[BEEF-vdW] Ga4AlAs2Sb3 (Cm): calculated largest eigenvalue gap in the neighborhood of the Fermi level = 0.273 eV, calculated HOMO-LUMO gap = 0.273 eV
[HSE06] ordered PbS₀.₂₅Se₀.₇₅ (#25), neutral native Se interstitial (Seᵢ), vs. pure elements, 32 atoms/cell (remark: doubtful: it includes the strain energy of another functional's geometry): ΔE_f = 1.89 eV